Simulation summary

According to r2SCAN-D4/SMD//B3LYP-D4, B–O scission by H3PO4(aq) + H3O⁺(aq) in borosilicate glass modeled as the B(OH)2–OSi(OH)3 cluster (extra explicit H2O: 3, etchant: 1 mol/L, preassociated, mechanism: associative) (remark: this method missed its lab check; the change with temperature is unreliable) has a log10 of the Eyring rate constant per bond (s⁻¹) at 80 °C and 1 M preassociated etchant of 4.1 and a log10 of the Eyring rate constant per bond (s⁻¹) at 160 °C and 1 M preassociated etchant of 3.8.
According to PBE0-D3(BJ)/SMD//B3LYP-D4, aqueous-phase scission of the germanium–silicon bond in Ge(SiH3)(OH)2-SiH3 (a molecular model for SiGe) by the F⁻ ion (4 additional explicit H₂O, etchant at 1 mol L⁻¹, associative reaction path) (remark: this method missed its lab check; the change with temperature is unreliable; ωB97M-V's barriers for Ge and SiGe are far above those from measured etch rates) has a per-bond log10 TST rate (rate in s⁻¹) for 1 M etchant at T = 80 °C of -7.7.